DFT results

Crystal	Space group	Method	Result
SrGa4O7	C2/c	HSE06	calculated minimum direct band gap 4.365 eV
VNi2Si2	P4/mbm	PBEsol	volume 11 Å^3/atom